DFT results

* Rh5PtB6 (space group R32): MACE-MPA-0 (machine-learned potential) lowest zone-centre optic mode frequency (negative when imaginary) 88.75 1/cm